Calculated properties

- Th3RuTe2 (C2/m, monoclinic): r2SCAN+rVV10 formation energy -1.09 eV per atom
- SrPb2Cl6 (Pnnm, orthorhombic): r²SCAN formation energy -1.83 eV per atom
- ScNb2O6 (P42/mnm): r²SCAN formation energy -3.12 eV per atom
- CuCdGaS3 (I-42d): r²SCAN formation energy -0.72 eV per atom
- Ni2Ge (P6_3/mmc, hexagonal): r²SCAN formation energy -0.23 eV per atom; vs measured: Ni2Ge (Pnma): formation enthalpy -26.3 kcal/mol (298 K)
- ZnMoO4 (C2/m, monoclinic): r2SCAN+U formation energy -1.88 eV per atom; vs measured: ZnMoO4 (P-1): formation enthalpy -1139.7 kJ/mol
- LiFeSi3O8 (P-1, triclinic): r2SCAN+U formation energy -2.74 eV per atom
- GdCo3B2 (P6/mmm): r²SCAN formation energy -0.37 eV per atom
- PbSi3 (P-4m2, tetragonal): r2SCAN+rVV10 formation energy 0.29 eV per atom
- Tb(SeO3)Cl (Pnma, orthorhombic): r2SCAN+rVV10 formation energy -2.28 eV per atom
- Hf3O3N2 (Cmcm): r²SCAN formation energy -2.99 eV per atom
- Cu16Zn7FeSn8Se24S8 (P1, triclinic): r²SCAN formation energy -0.48 eV per atom
- W5Pt3 (Cmmm): r²SCAN formation energy -0.10 eV per atom
- Zr27Ti26MoC54 (P-1): r²SCAN formation energy -0.92 eV per atom
- Mn2V3O8 (C2/m): r2SCAN+U formation energy -2.35 eV per atom
- Ag6TlTe2 (P4/mmm, tetragonal): r²SCAN formation energy -0.09 eV per atom
- MgGa2GeN4 (I-42m): DFT-LDA formation energy -0.79 eV per atom
- RbNdS2 (R-3m, rhombohedral): r2SCANh formation energy -2.17 eV per atom
- Ba2Bi (I4/mmm, tetragonal): r2SCAN+rVV10 formation energy -1.01 eV per atom
- Hf3Co (Cmcm): r²SCAN formation energy -0.16 eV per atom
- Ti4V7MoO28 (R3): r²SCAN formation energy -2.70 eV per atom
- SrBiSbO6 (P312, trigonal): r²SCAN formation energy -1.78 eV per atom
- NH4PbI3 (Pnma, orthorhombic): r2SCAN+rVV10 formation energy -0.57 eV per atom
- FeIn31Sn16Se16 (P2): r2SCAN+rVV10 formation energy -0.26 eV per atom